According to r²SCAN, the Y-Au-Zn-Ga compound YAu2Zn2Ga (space group P-3m1, no. 164) has an Y 4d electron count per atom (filled states) of 2.4, an E_F-referenced center of mass of the occupied Y 4d partial DOS of -2.72 eV, an Au 5d electron count per atom (filled states) of 9.7, an E_F-referenced center of mass of the occupied Au 5d partial DOS of -5.18 eV, a Zn 3d electron count per atom (filled states) of 10 and an E_F-referenced center of mass of the occupied Zn 3d partial DOS of -7.76 eV.
At the r2SCAN+rVV10 level, C19H15N3OS (space group P2_1, no. 4) shows a C 2p electron count per atom (filled states) of 2.8, a C 2p-band center vs. VBM (occupied states) of -4.70 eV, a H 1s electron count per atom (filled states) of 0.7, a H 1s-band center vs. VBM (occupied states) of -5.53 eV, an O 2p electron count per atom (filled states) of 4.6 and an O 2p-band center vs. VBM (occupied states) of -3.13 eV.
At the r²SCAN level, lanthanum gallium germanide (La3Ga2Ge3) (space group I4cm, no. 108) shows a La 5d electron count per atom (filled states) of 2.2, an E_F-referenced center of mass of the occupied La 5d partial DOS of -2.13 eV, a La 4f electron count per atom (filled states) of 0.2, an E_F-referenced center of mass of the occupied La 4f partial DOS of -1.19 eV, a Ga 4s electron count per atom (filled states) of 1.2 and an E_F-referenced center of mass of the occupied Ga 4s partial DOS of -5.92 eV.
According to r²SCAN, YRh3Si7 (space group R-3c) has an Y 4d electron count per atom (filled states) of 2.2, an E_F-referenced center of mass of the occupied Y 4d partial DOS of -4.02 eV, a Rh 4d electron count per atom (filled states) of 8.3, an E_F-referenced center of mass of the occupied Rh 4d partial DOS of -4.32 eV, a Si 3p electron count per atom (filled states) of 2.7 and an E_F-referenced center of mass of the occupied Si 3p partial DOS of -5.05 eV.
At the r²SCAN level, tetrapotassium divanadate (space group C2/m, no. 12) shows a K 3p electron count per atom (filled states) of 6.0, a K 3p-band center vs. VBM (occupied states) of -11.51 eV, a V 3d electron count per atom (filled states) of 3.0, a V 3d-band center vs. VBM (occupied states) of -2.65 eV, an O 2p electron count per atom (filled states) of 4.9 and an O 2p-band center vs. VBM (occupied states) of -1.60 eV.
According to r2SCAN+U, thallium neptunium oxide (Tl2Np2O7) (space group C2/m, no. 12) has a Tl 6s electron count per atom (filled states) of 1.8, a Tl 6s-band center vs. VBM (occupied states) of -2.99 eV, a Tl 6p electron count per atom (filled states) of 0.5, a Tl 6p-band center vs. VBM (occupied states) of -3.14 eV, a Np 6d electron count per atom (filled states) of 1.7 and a Np 6d-band center vs. VBM (occupied states) of -3.61 eV.
According to r²SCAN, Ti3Rh2Zn (space group P-3m1) has a Ti 3d electron count per atom (filled states) of 2.9, an E_F-referenced center of mass of the occupied Ti 3d partial DOS of -2.13 eV, a Rh 4d electron count per atom (filled states) of 8.3, an E_F-referenced center of mass of the occupied Rh 4d partial DOS of -3.35 eV, a Zn 3d electron count per atom (filled states) of 9.9 and an E_F-referenced center of mass of the occupied Zn 3d partial DOS of -7.52 eV.
At the r²SCAN level, the La-Ag-In compound LaAgIn (space group P-62m, no. 189) shows a La 5d electron count per atom (filled states) of 2.2, an E_F-referenced center of mass of the occupied La 5d partial DOS of -1.97 eV, a La 4f electron count per atom (filled states) of 0.1, an E_F-referenced center of mass of the occupied La 4f partial DOS of -1.46 eV, an Ag 4d electron count per atom (filled states) of 9.7 and an E_F-referenced center of mass of the occupied Ag 4d partial DOS of -5.32 eV.
At the r²SCAN level, iron arsenide sulfide (space group Pmn2_1, no. 31) shows a S 3p electron count per atom (filled states) of 4.4 and an E_F-referenced center of mass of the occupied S 3p partial DOS of -4.98 eV.
According to r2SCAN+rVV10, SeBr2 (space group Fd-3m) has a Se 4p electron count per atom (filled states) of 3.8, an E_F-referenced center of mass of the occupied Se 4p partial DOS of -3.03 eV, a Br 4p electron count per atom (filled states) of 5.1 and an E_F-referenced center of mass of the occupied Br 4p partial DOS of -2.48 eV.
According to r²SCAN, Sr12Au6N (space group R-3) has an Au 5d electron count per atom (filled states) of 9.9, an E_F-referenced center of mass of the occupied Au 5d partial DOS of -4.85 eV, a N 2p electron count per atom (filled states) of 4.9 and an E_F-referenced center of mass of the occupied N 2p partial DOS of -2.32 eV.
At the r²SCAN level, the La-Co-In compound LaCo2In9 (space group P6/mmm, no. 191) shows an In 5s electron count per atom (filled states) of 1.1, an E_F-referenced center of mass of the occupied In 5s partial DOS of -5.88 eV, an In 5p electron count per atom (filled states) of 2.1 and an E_F-referenced center of mass of the occupied In 5p partial DOS of -3.75 eV.
According to r²SCAN, tungsten bronze K2YNb5O15 has a K 3p electron count per atom (filled states) of 6.0, a K 3p-band center vs. VBM (occupied states) of -11.63 eV, an Y 4d electron count per atom (filled states) of 1.0, an Y 4d-band center vs. VBM (occupied states) of -2.79 eV, a Nb 4d electron count per atom (filled states) of 2.5 and a Nb 4d-band center vs. VBM (occupied states) of -3.99 eV.
At the r²SCAN level, lutetium molybdate (space group P-42_1m, no. 113) shows an O 2p electron count per atom (filled states) of 4.8 and an O 2p-band center vs. VBM (occupied states) of -1.98 eV.
At the r2SCAN+rVV10 level, gallium bismide (space group Cmcm, no. 63) shows a Bi 6p electron count per atom (filled states) of 3.0 and an E_F-referenced center of mass of the occupied Bi 6p partial DOS of -2.76 eV.
According to r²SCAN, BaZn(TeO3)Cl2 (space group Pnma, no. 62) has a Te 5p electron count per atom (filled states) of 1.9, a Te 5p-band center vs. VBM (occupied states) of -3.77 eV, a Cl 3p electron count per atom (filled states) of 5.7, a Cl 3p-band center vs. VBM (occupied states) of -1.17 eV, an O 2p electron count per atom (filled states) of 5.1 and an O 2p-band center vs. VBM (occupied states) of -2.21 eV.